First-principles data

Sb₃Te₂Se₂ (#12) by r2SCAN => DOS near E_F (about ±0.2 eV) 0.384 states/eV per atom